{"compound": "amorphous InGaZnO4 of low density (5.53 g/cm³)", "system": "H atom (of a hydroxyl; nearest O at 0.974 and 2.03 Å; its O has Ga at 1.93 Å (which has 4 O), In at 2.22 Å (5 O)) at interstitial H (charge -1; as a hydroxyl; nearest metals In at 2.6 Å, Ga at 2.6 Å, Ga at 3.1 Å, In at 3.3 Å and Ga at 3.4 Å)", "method": "LAK on r2SCAN geometries", "remark": "such values missed their lab check, which had only other elements; a learned potential made the glass; metals trap two of the electrons, and in HSE06 such forms are almost never as stable as charge +1", "quadrupole coupling C_Q of ²H [MHz]": 0.272, "field-gradient asymmetry η": 0.08}
{"compound": "amorphous SiO2 with 4.1 OH/nm²", "system": "reaction O-H* + MoO2Cl2 → O-MoO2Cl* + HCl at a full inhibitor layer of bis(dimethylamino)dimethylsilane (bound by SiMe2(NMe2)2 + H* → SiC4H12N* + C2H7N; 2.1 per nm²), less one molecule per cell,, 1.45 nm² slab cell, gas phase at 10 Pa", "method": "transition-state theory on optB88-vdW//r2SCAN+rVV10", "remark": "not checked against measurements; a higher saddle may lie on the way; an unconfirmed saddle; one patch of a glass that a learned potential made; the reference layer relaxed to a lower form; the slab has a lower form; with estimated vibrations", "Arrhenius activation energy of the reaction from the adsorbed state (400 °C) [eV]": 0.80, "log10 of the rate constant of the reaction from the adsorbed state in s⁻¹ (400 °C)": 7.3, "log10 of the reverse rate constant in s⁻¹ (400 °C)": 11.4, "log10 of the reaction probability per collision (400 °C)": -5.4}
{"compound": "Zn at the Σ5 (210)[001] symmetric tilt grain boundary in bcc Mo", "system": "substituting for Mo, 1.13 solute atoms per nm²", "method": "r2SCAN + Landauer transport", "remark": "this method missed its lab check on pure metals' clean boundaries; may not be converged", "specific resistance added to the clean boundary's [fΩ m²]": 0.003, "specific resistance [fΩ m²]": 0.949, "mean electron reflection probability [%]": 53.5, "Landauer conductance per area [×10¹⁵ S/m²]": 0.5636}
{"compound": "an isolated pair of neutral As and Kr atoms", "system": "lowest electronic state found, relative to the separate atoms", "method": "scalar-relativistic Hartree-Fock", "remark": "not checked against measurements", "interaction energy (1.3 Å apart) [eV]": 49.34, "interaction energy (1.4 Å apart) [eV]": 34.24, "interaction energy (1.5 Å apart) [eV]": 23.94, "interaction energy (1.6 Å apart) [eV]": 16.96, "interaction energy (1.8 Å apart) [eV]": 9.018, "interaction energy (2 Å apart) [eV]": 5.367}